According to rev-vdW-DF2//r2SCAN+rVV10, the etch step CF3I(g) → CF3 (on 1 O and 2 Sr) + I (on 2 Sr), with the surface's Ti-O, Sr-O and Sr-O parted (CF3I breaking its C-I bond) on SrTiO3(001) (tetragonal phase, SrO termination, no adsorbates) (1.21 nm² cell) (remark: not checked against measurements) has an initial-state adsorption energy E_ads (negative values indicate binding) of -0.88 eV and a reaction energy from the separated reactants to the product of -3.32 eV. According to r2SCAN+rVV10, the reaction SiH3Cl(g) → SiH2Cl* + H* (dissociative adsorption) at two top atoms that face each other across a trough (bare Si and bare Si) on otherwise H-covered Si(110) (1.25 nm² cell) (remark: not checked against measurements) has a binding energy before reaction (negative if bound) of -0.24 eV and a reaction energy relative to the separated reactants of -2.42 eV. According to r2SCAN+rVV10, the etch step HCl(g) → Cl (on 1 Ga) + H (on 1 O) (HCl splitting its H-Cl bond, starting over Ga and O) on beta-Ga2O3(010) bearing 2.9 terminal F/nm² and 8.7 bridging F/nm² after fluorination (1.37 nm² cell) (remark: not checked against measurements; the surface is metastable, as it has a lower form) has a binding energy of the reactant to the surface (negative if bound) of -0.76 eV, a reaction energy from separated reactants to product of -0.75 eV and a reaction energy of the same dissociation, from separated reactants to the lowest product found (bonding may differ from the equation) of -1.10 eV. At the r2SCAN+rVV10 level, the reaction Si-H* + Ti(NMe2)4 → Si-Ti(NMe2)3* + HNMe2 (ligand exchange on a hydrogen-ended surface) on Si0.5Ge0.5(100)-(2×1), with one H on each dimer atom (1.22 nm² cell) (remark: not checked against measurements; one random arrangement of the alloy) shows a binding energy before reaction (negative if bound) of -0.64 eV, a reaction energy from separated reactants to separated products of -0.13 eV, an energy of reaction from isolated reactants to adsorbed products, before any product desorbs of -0.25 eV and a desorption energy E_des (gaseous product) of 0.12 eV. At the r2SCAN+rVV10 level, the reaction Ge-O-H* + SiCl4 → Ge-O-SiCl3* + HCl (next cycle's ligand exchange; following O-H* + GeCl4 → O-GeCl3* + HCl and then O-GeCl3* + H2O → O-GeCl2(OH)* + HCl and then O-GeCl2(OH)* + H2O → O-GeCl(OH)2* + HCl and then O-GeCl(OH)2* + H2O → O-Ge(OH)3* + HCl; the grafted Ge is bonded to one O of the surface) on SiO2(101) (α-cristobalite, 4.9 single silanols/nm²) (1.63 nm² cell) (remark: not checked against measurements) shows an initial-state adsorption energy ΔE_ads (negative if energetically favourable) of -0.47 eV, a reaction energy from separated reactants to separated products of -0.42 eV, an E(separated products) − E(separated reactants) at the best site found of -0.57 eV, an E(adsorbed products before desorption) − E(separated reactants) of -0.74 eV and a desorption energy of the gaseous byproduct of 0.31 eV. At the r2SCAN+rVV10 level, the reaction NH3 → NH2* + H* (dissociative adsorption) on bare Ni(111) (0.83 nm² cell) (remark: not checked against measurements) shows a binding energy before reaction (negative if bound) of -1.05 eV and a reaction energy relative to the separated reactants of -1.06 eV. According to HSE06-D3(BJ)//r2SCAN+rVV10 with a ωB97M-V cluster correction, the etch step (*Ge)2GeF2 + HCl(g) → (*Ge)GeClF2 + *GeH (HCl breaking the Ge-Ge back bond; once the site has reacted with 1 HF) on Ge(111) with a single hydrogen atom chemisorbed on each first-layer germanium atom (1.25 nm² cell) (remark: not checked against measurements) has a binding energy of the reactant to the surface (negative if bound) of -0.29 eV and a reaction energy from separated reactants to product of -0.23 eV. According to HSE06-D3(BJ)//r2SCAN+rVV10, the reaction H2(g) + Cl* → H* + HCl(g) (exchange with a surface group; the molecule's H atom bonds to the surface group's Cl atom, and the rest of the molecule stays on the surface) at a surface Al atom on otherwise bare AlSb(110) (a neighbouring Sb bears H, 1.61 nm² cell) (remark: not checked against measurements; that state lies past the path's highest saddle) has a binding energy before reaction (negative if bound) of -0.16 eV. According to HSE06-D3(BJ)//r2SCAN+rVV10, the ligand transfer F* + SiBr(CH3)3 → Br* + SiF(CH3)3, which hands Br to a top Zn atom (originally bonded to 4 F and 1 O) on fluorinated wz-ZnO(10-10), 11.9 F nm⁻² (1.34 nm² cell) (remark: not checked against measurements; the surface is metastable, as it has a lower form) has an initial-state adsorption energy E_ads (negative values indicate binding) of -0.80 eV, a reaction energy from the separated reactants to the separated products of -1.16 eV, an energy of reaction from the isolated reactants to the adsorbed products, without desorption of -1.25 eV and a desorption energy of the product molecule of 0.09 eV. At the HSE06-D3(BJ)//r2SCAN+rVV10 level, the etch step *GaCl + HCl(g) → *GaCl-Cl + H (on 1 As), where Cl is shared with Ga (HCl splitting its H-Cl bond; once the site has reacted with 1 HCl) on clean (110) facet of GaAs (1.35 nm² cell) (remark: not checked against measurements) shows a binding energy of the reactant to the surface (negative if bound) of -0.75 eV and a reaction energy from separated reactants to product of -0.22 eV. According to r2SCAN+rVV10, the reaction CH3(g) + H* → CH4(g) (abstraction by a radical) at a surface Sn atom next to Ge on H/Ge(001)-(2×1) (2.56 nm² cell) (remark: not checked against measurements; an electron probably moves on adsorption; the surface has already gained unpaired spins) has a binding energy before reaction (negative if bound) of -0.57 eV. At the r2SCAN+rVV10 level, the etch step *ZrF + HF(g) → *ZrF-F + H (on 1 O), where F is shared with Zr (HF splitting its H-F bond; once the site has reacted with 1 HF) on clean (-111) facet of m-ZrO2 (1.33 nm² cell) (remark: not checked against measurements) shows an initial-state adsorption energy E_ads (negative values indicate binding) of -1.24 eV and a reaction energy from the separated reactants to the product of -1.56 eV. At the RPBE//r2SCAN+rVV10 level, the ligand transfer F* + BCl3 → Cl* + BFCl2, which hands Cl to a top Sn atom (originally bonded to 6 F; already with 2 Cl in place of as many F) on SnF4(001) slab (1.65 nm² cell) (remark: not checked against measurements) shows an initial-state adsorption energy E_ads (negative values indicate binding) of 0.13 eV and an energy of reaction from the isolated reactants to the adsorbed products, without desorption of 0.64 eV. At the HSE06-D3(BJ)//r2SCAN+rVV10 with a CCSD(T) cluster correction level, the reaction O-H* + AlMe3 → O-AlMe2* + CH4 (first ligand exchange) on β-Si3N4(0001) with 6.0 OH and 6.0 NH per nm² (1.50 nm² cell) (remark: not checked against measurements) shows an initial-state adsorption energy ΔE_ads (negative if energetically favourable) of -1.21 eV, a reaction energy from separated reactants to separated products of -2.09 eV, an E(adsorbed products before desorption) − E(separated reactants) of -2.34 eV and a desorption energy of the gaseous byproduct of 0.26 eV. According to r2SCAN+rVV10, the reaction O-InEt2* + H2O → O-InEt(OH)* + C2H6 (co-reactant's ligand exchange; following O-H* + InEt3 → O-InEt2* + C2H6; the grafted In is bonded to one O and one OH of the surface) on hydroxylated rutile SnO2(110) with 4.7 terminal and 4.7 bridging OH groups per nm² (1.29 nm² cell) (remark: not checked against measurements; sensitive to the slab's thickness) has a binding energy before reaction (negative if bound) of -0.79 eV, a reaction energy from separated reactants to separated products of -1.09 eV, an energy of reaction from isolated reactants to adsorbed products, before any product desorbs of -1.39 eV and a desorption energy E_des (gaseous product) of 0.29 eV. At the RPBE//r2SCAN+rVV10 level, the reaction N-GaMe2* + NH2 → N-GaMe(NH2)* + Me (ligand's substitution by a radical; following N-H* + GaMe3 → N-GaMe2* + CH4; the grafted Ga is bonded to one N and one NH2 of the surface) on GaN(10-10) with NH2 on every surface Ga and H on every surface N, one per atom (0.99 nm² cell) (remark: not checked against measurements) shows a binding energy before reaction (negative if bound) of 0.07 eV, a reaction energy from separated reactants to separated products of -0.79 eV, an energy of reaction from isolated reactants to adsorbed products, before any product desorbs of -0.70 eV and a desorption energy E_des (gaseous product) of -0.09 eV.